According to GGA-PBEsol, Al2PAsO8 [Cmmm] (on the lattice of Al2PSbO8) (remark: doubtful) has a direction-averaged optical dielectric constant of 4.235 and a polarization-averaged long-wavelength refractive index of 2.058.

According to r²SCAN, YScSn2 [Pm, no. 6] has an average DOS within approximately ±0.4 eV of the Fermi level of 0.548 states/eV per atom.

According to PET-OMat-S (machine-learned potential), Rb2NaCe3S6 [C2/m, no. 12] has an average volume per atom of 28.9 Å³ per atom.

According to r²SCAN, CoPtF6 [R-3, no. 148] ((10-10)-plane biaxial strain: +1.6%, cell clamped out of plane) has a maximum site-projected spin moment of 2.691 μB, a strain energy of 2.262 meV atom⁻¹ and a mean in-plane stress (negative in compression) of 1.786 GPa.

According to GGA-PBEsol, RbLiZnF6 [P312, no. 149] (remark: doubtful: a missing or small moment may come from starting with too little spin, or none) has a lowest q = 0 optical phonon frequency ν_opt (minus sign if imaginary) of 62.40 cm⁻¹.

At the HSE level, TaAgZn2 [P4mm] shows a calculated energy band gap of 0.00 eV.

At the BEEF-vdW level, La2CuAuZn4SnGe [Amm2, no. 38] shows an average volume per atom of 21.3 Å³ per atom.

At the r²SCAN level, SrPtZn2Si [I4mm, no. 107] shows an average volume per atom of 19.3 Å³ per atom.

According to MACE-MPA-0 (machine-learned potential), Cs2CuAuCl6 [I4/mmm, no. 139] has a G_VRH of 6.62 GPa, a VRH Young's modulus of 17.08 GPa, an elastic constant C11 of 24.32 GPa, an elastic constant C12 of 13.04 GPa, an elastic constant C13 of 4.06 GPa and an elastic constant C33 of 31.35 GPa.

At the LDA (VWN) level, Sc2CS [R3m, no. 160] (-1% (0001) biaxial strain) (remark: doubtful: the gap is so narrow that the bands may be crossed or inverted) shows a calculated direct gap Eg,dir of 0.413 eV.

According to r²SCAN, ScRhZnCd3 [R3m, no. 160] (remark: doubtful: the cell and its end members may not have kept one structure) has an excess enthalpy over a mechanical mixture of F-43m ScRhZn4 and F-43m ScRhCd4 of 35.50 meV atom⁻¹.

At the DFT-LDA level, MgHg3S4 [P3m1, no. 156] (remark: without LO-TO splitting) shows a highest-frequency Γ mode without LO–TO splitting of 348 cm⁻¹.

At the GGA-PBEsol level, Ba2P [I4/mmm, no. 139] (lattice parameters set to Ba2As values) shows an average DOS within approximately ±0.2 eV of the Fermi level of 0.612 states/eV per atom.

At the RS-DDH+SOC level, PbIn4P4Se [R3m] (on the lattice of CdIn4P4Se) shows a calculated energy band gap of 0.85 eV.

According to r²SCAN, ScAlN2 [P-4m2, no. 115] has a lattice parameter along the a axis of 3.261 Å, a cell parameter along the c axis of 4.662 Å, a ρ of 3.347 g/cm^3, a mean NN distance of 1.969 Å, a shortest bond length from Sc to its first coordination sphere of 2.083 Å and a first-shell Sc bond distance (max.) of 2.083 Å.

At the GGA-PBEsol level, nickel monoaluminide [Pmmn, no. 59] shows an average DOS within approximately ±0.2 eV of the Fermi level of 0.589 states/eV per atom and a mean Fermi velocity ⟨vF⟩ of 4.398 10⁵ m/s.